First-principles data

| Crystal | Space group | System | Theory | Electron work function [eV] |
|---|---|---|---|---|
| MgMnP (100) surface | P4/nmm, no. 129 | 9.3 Å thick film | HSEsol | 4.23 |